- Sn5PbS4Se2 (Amm2): HSE (remark: doubtful: it includes the strain energy of another functional's geometry) energy relative to the composition-weighted average of Pb3S2Se and Sn3S2Se in their I4/mmm forms 0.964 meV/atom
- Sn2PbS2Se (Cmcm, orthorhombic): GGA-PBEsol (remark: doubtful: the cell and its end members may not have kept one structure) energy relative to the composition-weighted average of Pb3S2Se and Sn3S2Se in their I4/mmm forms -0.615 meV/atom